Computed values

gas-phase reaction Pt(MeCp)Me3 + H2 → PtHMe3 + MeCpH / PBE0-D3(BJ) (remark: not checked against measurements; the saddle lies below the separated products; oxidative addition wasn't searched) / ΔH‡ (298 K), one step, relative to separated reactants: 142.4 kJ mol⁻¹ / ΔS^‡ of the elementary step at 298 K and 1 bar, vs. separated reactants: -114 J/(mol K)
gaseous CF2I, name: difluoroiodomethyl radical / CCSD(T)//ωB97X-D3(BJ) / AIE: 8.07 eV
reaction Zn(C2H5)(hfac)* → Zn(hfac)* + C2H5* on Ru(0001), hfac: hexafluoroacetylacetonate / harmonic transition-state theory on r2SCAN+rVV10//rev-vdW-DF2 (remark: the same calculation in rev-vdW-DF2 missed its lab check on barriers; no saddle, as the path falls straight to the products) / decadic logarithm of the forward rate coefficient in s⁻¹ at 200 °C: 11.0 / decadic logarithm of the forward rate coefficient in s⁻¹ at 300 °C: 11.0 / decadic logarithm of the forward rate coefficient in s⁻¹ at 400 °C: 11.1 / lg(k_rev/s⁻¹) at 300 °C, site-normalised, unit coverages: 8.1 / log10 of the reactive sticking coefficient at 300 °C: 0.0
bare Cu(111) surface, reaction HfCp(NMe2)3 → C11H22HfN3* + H* (by C-H scission; HfCp(NMe2)3 = (cyclopentadienyl)tris(dimethylamido)hafnium) at a full inhibitor layer of diethyl sulfide (bound by Et2S → C4H9S* + ½ H2; 2.7 per nm²), less one molecule per cell,, cell footprint 1.48 nm² / optB88-vdW//r2SCAN+rVV10 (remark: not checked against measurements) / final-state energy with products adsorbed, relative to reactants at infinite separation: -0.30 eV
Ni single atom + V_S(top) in free-standing 1T-SnS2 monolayer, as-landed position, atom supplied from below / r2SCAN+rVV10 / Bader charge of Ni: 0.35 e / Hirshfeld magnetic moment of Ni: 0.00 Bohr magnetons / total magnetic moment: 0 Bohr magnetons / closest Ni–S distance: 2.11 Å / closest Ni–Sn distance: 2.50 Å
c-BAs, Sb substituting for B, zero net charge / HSE06 (partly with r2SCAN force constants) + T-matrix and Boltzmann transport (remark: the same calculation in r2SCAN missed its lab check; rough, as its electronic state depends on the k-points; rough, as an atom is too loosely held to be harmonic; the force constants are rough) / defect concentration at which κ_latt(300 K) is 10% below its defect-free value: 3.6e+17 per cm³ / defect concentration at which κ_latt(300 K) is 50% below its defect-free value: 3.7e+18 per cm³
gaseous PF3 / PBE0-D3(BJ) / dipole moment (magnitude): 0.98 D / highest occupied molecular orbital energy: -9.26 eV / calculated ΔE_HOMO-LUMO: 8.78 eV / vibrational energy at 0 K: 22.5 kJ mol⁻¹ / standard-state entropy at 298 K: 273 J/(mol K)
C54-TiSi2(111) slab with one Ir atom substituted at the Ti site 1.0 Å below its Si-terminated surface, unit cell with a < b < c / rev-vdW-DF2 (remark: the clean surface is partly reconstructed) / z(Ir) − z(top atoms of clean surface): -1.23 Å / Ir off-centering distance: 0.27 Å / d_min(Ir–Si): 2.42 Å / Bader charge on Ir: -1.47 e / maximum host-atom displacement: 0.23 Å
dissociative electron attachment to gas-phase SnO2 yielding SnO⁻ + O / r2SCAN-D4//ωB97X-D3(BJ) (remark: not checked against measurements) / 0 K thermochemical threshold energy: 1.84 eV
SiO2 (amorphous, dried, strained and exposed Si, free OH: 1.4/nm²), Br atom (bonded to Hf; one of 4 alike) of intact adsorbed HfBr4, surface coverage 0.69 nm⁻² / PBEsol ΔSCF on r2SCAN+rVV10 geometries (remark: its lab check passed, but had no case like this; one small patch, and a learned potential made the glass; the surface is metastable, as it has a lower form; at best metastable, as a reacted form is lower) / Br 3d5/2 XPS peak position on a binding-energy scale zeroed at the adsorbate-free surface's vacuum level and calibrated with one measured line: 75.11 eV
unpassivated silicon (100) in the p(2×2) tilted-dimer structure, surface Si atom (bonded to 3 Si, and to F of the adsorbate; 0.3 Å below the adsorbate-free surface's top heavy atom; one of 2 alike) beside reacted octafluorocyclobutane (split into C4F6 (with no bond to the surface) and 2 × F (on Si)), surface coverage 0.85 nm⁻² / PBEsol ΔSCF on r2SCAN+rVV10 geometries (remark: its lab check passed, but had no case like this; other products may be lower) / Si 2p3/2 XPS peak position on a binding-energy scale zeroed at the adsorbate-free surface's vacuum level and calibrated with one measured line: 105.24 eV / ΔEB(Si 2p3/2) relative to the substrate line: 0.90 eV
reaction TiCpCl3* + SiH3* → TiCpCl2* + SiH3Cl* on Si-terminated TiSi(210) (axes b < c < a) / harmonic transition-state theory on rev-vdW-DF2 (remark: this method missed its lab check on barriers) / log10 of the forward rate constant in s⁻¹ at 200 °C, per site at unit coverages: 9.9 / log10 of the forward rate constant in s⁻¹ at 300 °C, per site at unit coverages: 10.3 / log10 of the forward rate constant in s⁻¹ at 400 °C, per site at unit coverages: 10.6 / lg(k_rev/s⁻¹) at 300 °C, site-normalised, unit coverages: 8.0
pristine (-111) facet of m-HfO2, C atom (bonded to 3 H and Si; one of 3 alike) of intact adsorbed SiMe3Cl, surface coverage 0.76 nm⁻² / r2SCAN+rVV10 (remark: at best metastable, as a reacted form is lower) / bonded C–H distance: 1.09 Å / bonded C–Si distance: 1.86 Å / perpendicular height above the outermost heavy atom of the adsorbate-free substrate: 4.2 Å
a-Si3N4 with 4.3 NH2/nm² and 4.3 NH/nm², reaction [C2H2O2]H* + RuO4 → [C2H2O2]ORuO2(OH)* at a full inhibitor layer of acetic acid (bound by AcOH + NH2* → C2H3O2* + NH3; 4.3 per nm²), lateral cell area 1.16 nm², under 10 Pa of gas / transition-state theory on optB88-vdW//r2SCAN+rVV10 (remark: not checked against measurements; from a constrained structure, not a true saddle; its edge-sharing tetrahedra may be unusually reactive; one patch of a glass that a learned potential made; the slab has a lower form; with estimated vibrations) / log10 of the site-normalized net reaction rate in s⁻¹ at 150 °C, with competing channels neglected: -5.1 / log10 of the site-normalized net reaction rate in s⁻¹ at 250 °C, with competing channels neglected: -4.5 / log10 of the site-normalized net reaction rate in s⁻¹ at 350 °C, with competing channels neglected: -5.7
SiH3I adsorbed on Ru/Si-terminated CsCl-type RuSi(110) / r2SCAN+rVV10//rev-vdW-DF2 (remark: the same calculation in rev-vdW-DF2 missed its lab check on binding energies; a pose with a barely broken bond is lower; some starts fell apart, so it may be short-lived) / free energy of adsorption with harmonic vibrational contributions at 200 °C and 10 Pa: -0.74 eV / free energy of adsorption with harmonic vibrational contributions at 300 °C and 10 Pa: -0.48 eV / free energy of adsorption with harmonic vibrational contributions at 400 °C and 10 Pa: -0.23 eV
AlN(0001), with NH2 on three in four of the top Al atoms and NH3 on the rest, tricarbonyl(1,3-cyclohexadiene)ruthenium adsorbed, 1.00 nm² cell / transition-state theory on r2SCAN+rVV10 (remark: not checked against measurements; the polar slab has an unscreened field) / Arrhenius activation energy Ea,des for desorption of the intact molecule, T = 250 °C: 0.52 eV / lg(A/s⁻¹) for desorption of the undissociated molecule, T = 250 °C: 17.7 / log10 k_des (k_des in s⁻¹) for desorption of the intact molecule at 150 °C: 11.5 / log10 k_des (k_des in s⁻¹) for desorption of the intact molecule at 250 °C: 12.7